Co2Au2In3Al3 (Pm); MACE-MPA-0 (machine-learned potential); bulk modulus B 103 GPa
WSeO6 (P21); PET-OMat-S (machine-learned potential); bulk modulus B 69 GPa
In3PAsSb (P3m1); PBEsol; bulk modulus B 53 GPa
tetragonal Ba₂TiPbO₆ (P4/mmm, No. 123); PBE; bulk modulus B 122 GPa